DFT results

monoclinic Ga2O3, Ba_Ga defect, tetrahedral Ga site, charge -1, no free-carrier scattering, 1e20 defects/cm³
functional: HSE06 (partly with r2SCAN force constants) + T-matrix and Boltzmann transport
remark: the same calculation in r2SCAN missed its lab check on dopants that give free carriers; the longest shear waves are probably too slow
average phonon-defect relaxation rate 1/τ at 1 THz, mass mismatch only: 0.081 ns⁻¹

ZnInGaO4 (space group R3m, #160), Sr_Zn defect, ordered model, neutral, 1e20 defects/cm³
functional: HSE06 (partly with r2SCAN force constants) + T-matrix and Boltzmann transport
remark: the same calculation in r2SCAN missed its lab check; the real, disordered material conducts heat much less well
average phonon-defect relaxation rate 1/τ at 0.5 THz, mass mismatch only: 0.00059 ns⁻¹
average phonon-defect relaxation rate 1/τ at 1 THz, mass mismatch only: 0.011 ns⁻¹
average phonon-defect relaxation rate 1/τ at 1.5 THz, mass mismatch only: 0.068 ns⁻¹
average phonon-defect relaxation rate 1/τ at 2 THz, mass mismatch only: 0.29 ns⁻¹
average phonon-defect relaxation rate 1/τ at 3 THz, mass mismatch only: 3.8 ns⁻¹
average phonon-defect relaxation rate 1/τ at 4 THz, mass mismatch only: 14 ns⁻¹

wurtzite ZnO (space group P63mc), Mo on Zn's site, charge +3, 1 unpaired electron, no free-carrier scattering, 1e20 defects/cm³
functional: r2SCAN + T-matrix and Boltzmann transport
remark: this method missed its lab check on dopants that give free carriers; leaves out scattering by the defect's spin or reorientation
average phonon-defect relaxation rate 1/τ at 1.5 THz, mass mismatch only: 0.26 ns⁻¹
average phonon-defect relaxation rate 1/τ at 2 THz, mass mismatch only: 1.2 ns⁻¹
average phonon-defect relaxation rate 1/τ at 3 THz, mass mismatch only: 11 ns⁻¹
average phonon-defect relaxation rate 1/τ at 4 THz, mass mismatch only: 9.2 ns⁻¹